Computed values

At the PET-OMAD-S (machine-learned potential) level, Mg4Ag3PtSb4 (space group P-43m) shows a transverse elastic wave velocity in the polycrystal of 1.728 km/s and a ΘD (elastic) of 206.6 K.
At the DFT-HSE06 level, TaWV2C4 (space group P2/m, No. 10) shows a volume of 10 Å³/atom.
According to PET-OMat-S+D3(BJ) (machine-learned potential), YTeBr (space group P4/nmm, No. 129) has a C44 of 23.97 GPa, a Poisson's ratio νH in the Hill approximation of 0.312, a longitudinal wave velocity of the polycrystalline aggregate of 3.956 km/s, a transverse elastic wave velocity in the polycrystal of 2.067 km/s and a ΘD (elastic) of 230.0 K.
At the DFT (LDA) level, RbScTe2 (space group R-3m, No. 166) (under uniaxial strain of -0.5% in the [1-100] direction) shows a strain energy Es of 0.128 meV per atom and a σ_uniaxial (tensile > 0) of -0.235 GPa.